Simulation summary

a (0001)-oriented hexagonal HoHg₃ surface (P6₃/mmc) (HoHg₃-terminated, with HoHg₃ beneath) was studied in DFT-r2SCAN, where its out-of-plane displacement of outer holmium atoms (positive away from the slab centre) equals -0.19 Å and its out-of-plane displacement of outer mercury atoms (positive away from the slab centre) equals 0.15 Å.
Within r2SCAN+rVV10, the (110) surface of Hg4TeSe3 (Pmn21) (ending in HgTe over HgSe) is found to have an out-of-plane displacement of outer mercury atoms (positive away from the slab centre) of -0.66 Å and an out-of-plane displacement of outer tellurium atoms (positive away from the slab centre) of 0.26 Å.
Within DFT-r2SCAN, the (110) surface of Y2MgGe2 (P4/mbm) (ending in half a plane of Mg over Y) is found to have an out-of-plane displacement of outer magnesium atoms (positive away from the slab centre) of -0.10 Å.
a (011̄2)-oriented rhombohedral NaMn(CN)₃ surface (R3̄) (terminated by Na (out of NaC), with N, C (out of NaC) and N beneath) was studied in DFT-r2SCAN, where its out-of-plane displacement of outer sodium atoms (positive away from the slab centre) equals -0.86 Å.
The (010) surface of WRu6Al5 (Cmmm) (ending in Ru2Al2 over WRu2Al) was studied in DFT-r2SCAN, where its out-of-plane displacement of outer aluminum atoms (positive away from the slab centre) equals -0.03 Å and its out-of-plane displacement of outer ruthenium atoms (positive away from the slab centre) equals -0.04 Å.
Within DFT-r2SCAN, a (001)-oriented orthorhombic BaNi₂Si₂ surface (Cmcm) (terminated by a half layer of Ba, with Si beneath) is found to have an out-of-plane displacement of outer barium atoms (positive away from the slab centre) of -0.34 Å.
Within DFT-r2SCAN, a (110)-oriented B2 strontium sulfide surface (SrS-terminated, with SrS beneath) is found to have an out-of-plane displacement of outer strontium atoms (positive away from the slab centre) of -0.10 Å and an out-of-plane displacement of outer sulfur atoms (positive away from the slab centre) of -0.02 Å.
Within DFT-r2SCAN, a (010)-oriented orthorhombic nickel bismuthide surface (Cmcm) (Bi-terminated, with Ni beneath) is found to have an out-of-plane displacement of outer bismuth atoms (positive away from the slab centre) of 0.05 Å.
a (100)-oriented marcasite-type nickel diselenide surface (Pnnm) (terminated by a half layer of Ni, with Se beneath) was studied in DFT-r2SCAN, where its out-of-plane displacement of outer nickel atoms (positive away from the slab centre) equals -1.80 Å.
Within DFT-r2SCAN, a (0001)-oriented rhombohedral Ag₆VF₁₂ surface (R3̄) (terminated by 3 F, with 3 F and 3 Ag beneath) is found to have an out-of-plane displacement of outer fluorine atoms (positive away from the slab centre) of -0.04 Å.
Within DFT-r2SCAN, a (100)-oriented tetragonal HfVSi surface (P4/nmm) (HfVSi-terminated, with HfVSi beneath) is found to have an out-of-plane displacement of outer hafnium atoms (positive away from the slab centre) of -0.09 Å, an out-of-plane displacement of outer vanadium atoms (positive away from the slab centre) of -0.11 Å and an out-of-plane displacement of outer silicon atoms (positive away from the slab centre) of 0.05 Å.
a (101)-oriented monoclinic PbZr₃O₇ surface (P2₁/m) (O-terminated, with PbZr beneath) was studied in DFT-r2SCAN, where its out-of-plane displacement of outer oxygen atoms (positive away from the slab centre) equals -0.02 Å.